An O atom (neighbours Ga at 1.87 Å (which has 4 O), Zn at 1.91 Å (3 O), In at 2.18 Å (5 O), In at 2.48 Å (6 O); 2.47 Å from the defect) at an O vacancy (charge +2; the missing O was bonded to 2 In, 1 Ga and 1 Zn; nearest metals In at 2.3 Å, In at 2.3 Å, Ga at 2.3 Å, Zn at 2.4 Å and Ga at 3.6 Å) in amorphous indium gallium zinc oxide with an atomic ratio of In:Ga:Zn = 3:2:1 was studied in LAK on r2SCAN geometries (remark: such values missed their lab check; a learned potential made the glass; includes a lasting rearrangement of the glass), where its ¹⁷O quadrupole coupling constant (C_Q) equals -1.94 MHz and its EFG tensor asymmetry equals 0.19. Within optB88-vdW on rev-vdW-DF2 geometries, an ordered monolayer of the thiol C6H5F9S (R-SH → RS* + H*, R = 1H,1H,2H,2H-perfluorohexyl, H* on a surface anion) on bare monoclinic HfO2(001) (remark: not checked against measurements; the surface may rebuild to a lower form; a small difference, which magnifies errors; at one density or more, includes a rearrangement of the surface) is found to have an energy change per molecule added on taking the packing density from 1.90 to 2.53 per nm² (negative if energy is released) of -1.9 eV. Within HISS, a near-interface H_i at the GaAs(110)/HfO2 interface (0.2 Å into the GaAs from interface 2, the lower (110) face of GaAs against HfO2, bonded to 1 O at charge +1, bonded to 2 Hf at charge -1) (remark: one site in one model; one charge is only metastable; the same calculation in HSE06 missed its lab check) is found to have a trap energy ET − EV for the +1/0 transition, with respect to the GaAs valence band of 1.72 eV. The band of the symmetric Ru-Ti stretch of Ti bonded to two Cl and four Ru (mixed with the symmetric Ti-Cl stretch of Cl bonded to Ru and Ti; one mode per cell) at the reacting site after the step TiCl3* → TiCl2* + Cl* (earlier: TiCl4 dissociates at its bond to Cl) on bare Ru(0001) (1.0 nm² cell) was studied in r2SCAN+rVV10 (remark: not checked against measurements; the product may have lower forms), where its infrared band strength per cell for out-of-plane polarisation equals 12 km/mol. Within rev-vdW-DF2, an ordered monolayer of the thiol C6HF5S (R-SH → RS* + H*, R = pentafluorophenyl, H* on a surface anion) on clean TiO2 anatase (101) (packing density 2.58 molecules/nm², 1 per supercell) (remark: this kind of calculation missed its lab check; such changes were mostly too negative) is found to have a surface-dipole contribution to the work function change on coating (vacuum-level step, no band bending) of 0.35 eV. Within LAK ΔSCF on r2SCAN geometries, an In atom (with a share of the trapped electrons; neighbours O at 2.11, 2.17, 2.22 and 2.31 Å; nearest metal In at 2.84 Å; 2.1 Å from the defect) at an O vacancy with one H 2.9 Å away (charge -1; as H on metal; the missing O was bonded to 2 Ga and 1 Zn; the metals nearest to the vacant site are In at 2.1 Å, In at 2.1 Å, Zn at 2.2 Å, Zn at 3.3 Å and Ga at 3.4 Å) in amorphous indium gallium zinc oxide with an atomic ratio of In:Ga:Zn = 2:1:2 (remark: not checked against measurements; a learned potential made the glass; it may ionize in a larger cell; metals trap two of the electrons, and in HSE06 such forms are almost never as stable as charge +1; includes a lasting rearrangement of the glass; without the cell's charged background, about 0.2 eV higher per unit of positive charge) is found to have an In 3d core-level binding energy shift relative to the In average in the defect-free film of -0.28 eV. W at the Σ5 (001) twist grain boundary in fcc Ir (one solute per 0.74 nm² of boundary area) was studied in PBEsol (remark: only its sign in r2SCAN was checked against measurements), where its Rice-Wang embrittlement energy per solute atom, signed negative for embrittlers and positive for cohesion enhancers, solute at its lowest-energy site on either fracture surface equals -0.12 eV. The As–Ti complex (As_{Si}–Ti_{Si}) in 4H-SiC (4H polytype, charge 0, spin 1/2, on the hexagonal site of Si and the quasi-cubic site of Si, about Cs symmetry, nucleus: C with 3 Si at 1.83 to 1.84 Å and 1 Ti at 2.07 Å, 2.07 Å from the atom with the most spin) was studied in HSE06, where its isotropic ¹³C hyperfine coupling constant equals -9.70 MHz, its dipolar part of the ¹³C hyperfine interaction, (A∥ − A_iso)/2 equals 1.26 MHz, its N↑ − N↓ in the atom's Voronoi cell equals 0.020 electrons, its site-projected net spin of s character (PAW sphere) equals -0.001 electrons and its p contribution to the site's PAW-sphere spin magnetisation equals -0.004 electrons.